Calculated properties

DFT (r2SCAN) run on Ce3TlC (Pm-3m) finished: highest magnetic moment on any atom = 0.75 μ_B, μ0M = 0.24 T, unsigned degree of spin polarisation at EF = 59 %, ferromagnetic stabilization energy relative to the lowest competing magnetic order = 10 meV per magnetic atom
DFT-PBE run on Ca4OCl6 (R3m) finished: magnetic moment per atom = 0.00 μB/atom
r2SCANh run on Ca2MgMoO6 (P21/c) finished: theoretical energy gap = 3.78 eV
r2SCAN+rVV10 run on cesium dichloroiodide (Pbcn) finished: crystal density = 3.63 g/cc, cohesive energy Ec = 2.58 eV/atom [measured: CsICl2 (R-3m): density = 3.86 g/cm³]
r2SCAN+rVV10 run on CsLa2CuS4 (Cmcm) finished: ΔHf = -1.97 eV/atom
r2SCAN+rVV10 run on LiNiF3 (R-3) finished: ΔHf = -2.62 eV/atom
DFT (r2SCAN) run on Li2SiTeO6 (Pnn2) finished: ΔHf = -2.03 eV/atom
DFT (r2SCAN) run on Y2U2S3 (R-3m) finished: atomic volume = 20.1 Å³ per atom
r2SCAN+rVV10 run on NaRh2As2 (I4/mmm) finished: magnetic moment per atom = 0.00 μB/atom
DFT (r2SCAN) run on Cs2PdSb2 (Cmcm) finished: atomic volume = 40.0 Å³ per atom
DFT (r2SCAN) run on Li2C12ICl (P3) finished: magnetic moment per atom = 0.00 μB/atom
DFT (r2SCAN) run on KAlSi2S6 (P1) finished: crystal density = 2.25 g/cc, energy above the convex hull of competing phases = 11 meV atom⁻¹, cohesive energy Ec = 4.23 eV/atom